At the DFT (LDA) level, Ta2Nb5 (space group R-3m) shows a density of states within about 0.2 eV of the Fermi energy of 1.451 states/eV per atom. According to optB86b-vdW, a slab model of the (110) surface of ordered CoGa₀.₅Al₀.₅ (t ≈ 8 Å, outermost Al atoms replaced with Hf) has a density of states within about 0.2 eV of the Fermi energy of 0.556 states/eV per atom. According to DFT-HSE06, the Pd₄Sc₃Mg₂(101̄0) surface (space group P3̄m1) (slab thickness = 7.9 Å) has a density of states within about 0.2 eV of the Fermi energy of 0.542 states/eV per atom. According to DFT-PBEsol, the In₂Ni₄Sr(101) surface (space group I4/mcm) (slab thickness = 11.0 Å) has a density of states within about 0.2 eV of the Fermi energy of 0.843 states/eV per atom.